First-principles data

Calculations on the (110) surface plane of GaOSc3 [Cmcm] (d_slab = 6.4 Å) with GAM yield a calculated band gap E_g of 0.00 eV.